When the (100) surface plane of BiAlSr₂O₆ (space group I4/m) (11.1 Å film) is calculated with DFT-LDA (remark: doubtful: it includes the strain energy of another functional's geometry), the surface energy γ is 1.41 J m-2.

We ran BEEF-vdW on the (100) surface of LaCuIrGe2 (space group I-4m2) (4.2 Å film) (remark: doubtful: it includes the strain energy of another functional's geometry) and found that its surface energy γ is 1.02 J m-2.